Calculations on orthorhombic TlPSeS2 in No. 71 with r2SCAN+rVV10 yield a CBM effective mass of 0.76 m_0.

With r²SCAN, we obtain for NaFeNbS3 in P21/m a CBM effective mass of 0.78 m_0.

Calculations on TiO2 in Pbcn with r²SCAN yield a CBM effective mass of 1.90 m_0. In the lab, TiO2 (anatase, I41/amd) shows an electron mass of 1 m_e (single crystal).

With r²SCAN, we obtain for Ca2CuF6 in P42/mnm a CBM effective mass of 15.00 m_0.

With r2SCAN+rVV10, we obtain for hexagonal CeHICl in No. 186 a CBM effective mass of 49.00 m_0.

With r²SCAN, we obtain for Ca3Sc2(SeO3)6 in R-3c a CBM effective mass of 3.70 m_0.

Calculations on trigonal FrTl3Br8 in No. 164 with r2SCAN+rVV10 yield a CBM effective mass of 0.41 m_0.

With r2SCAN+rVV10, we obtain for Ba2CaSe3 in P-3m1 a CBM effective mass of 0.42 m_0.

With r²SCAN, we obtain for rhombohedral ScInO3 in No. 148 a CBM effective mass of 0.48 m_0.

Calculations on orthorhombic Cs3PtO2 in No. 58 with r2SCAN+rVV10 yield a CBM effective mass of 6.80 m_0.

Calculations on BaLaAlO4 in P212121 with r²SCAN yield a CBM effective mass of 2.80 m_0.

Calculations on triclinic Tl(H2S)(SH) in No. 2 with r2SCAN+rVV10 yield a CBM effective mass of 0.73 m_0.

With r2SCAN+U, we obtain for NaMnP2O7 in P21 a CBM effective mass of 14.00 m_0.

With r2SCAN+rVV10, we obtain for orthorhombic LaCuSnSe3 in No. 63 a CBM effective mass of 0.88 m_0.

Calculations on Li2MgSiS4 in Pmn21 with r²SCAN yield a CBM effective mass of 0.65 m_0.

Calculations on rhombohedral NaNi2IO6 in No. 146 with r2SCAN+U yield a CBM effective mass of 0.54 m_0.